Simulation summary

Compound; Space group; Case; Theory; Result
(10-2) BaMnFeF7 surface; P21/c, #14; -; r2SCAN+U; VBM depth below vacuum 6.55 eV
SnGeS2; P21/c, #14; temperature: 600, bands: hse06, carriers: electrons, doping: 19; perturbation theory (r2SCAN); high-frequency dielectric constant ε_∞ used in the AMSET calculation 11.7
Ge4Te3Se; R3m, #160; temperature: 900, bands: hse06, carriers: electrons, doping: 19; r2SCAN's bands fitted to HSE06's (with spin-orbit coupling); electronic band gap used (HSE06 hybrid functional, spin-orbit effects included) 0.57 eV
ZnGeAsP; Cc; carriers: both; HSE06 hybrid DFT; "min[E_CB2(k) − E_CB1(k)] for k near the CBM (HSE06) 0.02 eV; minimum vertical separation between the two lowest conduction bands near the CBM (HSE06, up to 5 eV) 0.02 eV; HSE06 hole effective mass along the lightest direction 0.31 m₀; HSE06 hole effective mass along the heaviest direction 0.45 m₀; HSE06 hole DOS mass 0.36 m₀; assured hole DOS mass m_dh calculated with the HSE06 hybrid functional 0.36 m₀"
Ag2HgZn2; I4/mmm, #139; -; r2SCAN+rVV10; calculated bandgap 0.00 eV
(001) HgCd3Sb3As2P3 surface; P21, #4; -; r2SCAN meta-GGA; surface energy γ 0.23 J/m2
BeB4S7; C2, #5; temperature: 300, mass of: Be, mass: 87.6; Boltzmann equation in the hybrid HSE06, with Be's mass set to 87.6; "wave-like tunneling fraction of κ_L at 300 K from the HSE06 Boltzmann transport equation with one element's atomic mass altered 0.57 %; relative contribution of four-phonon processes to the scattering of heat-carrying modes at 300 K, from the HSE06 Boltzmann transport equation with the atomic mass of one element modified 1.9 %; κ_L-weighted median phonon MFP at 300 K (HSE06 BTE, one element's atomic mass modified) 249.1 nm; a-axis lattice thermal conductivity at 300 K (BTE, HSE06, atomic mass of one element modified) 26.86 W/(m·K); lattice thermal conductivity along the b axis at 300 K from the Boltzmann transport equation in HSE06 with the atomic mass of one element changed 24.55 W/(m·K); lattice thermal conductivity along the c axis at 300 K (BTE, HSE06) with the atomic mass of one element altered 24.66 W/(m·K)"
GaAl2As3; P3m1, #156; temperature: 300; HSE06 hybrid DFT; "highest principal lattice thermal conductivity at 300 K from the Peierls–Boltzmann equation with the HSE06 hybrid functional 50.21 W/(m·K); mean phonon thermal conductivity κ_ph at 300 K for isotopically pure material (Boltzmann transport, HSE06) 46.64 W/(m·K); HSE06-BTE ratio of four-phonon to total scattering for heat-conducting modes at T = 300 K 10.2 %; thermal-conductivity-weighted median phonon mean free path at 300 K from HSE06 BTE calculations 227.6 nm; phonon thermal conductivity along a at 300 K from the BTE with HSE06 force constants 50.21 W/(m·K); HSE06 phonon thermal conductivity in the b direction at 300 K from Boltzmann transport theory 50.21 W/(m·K)"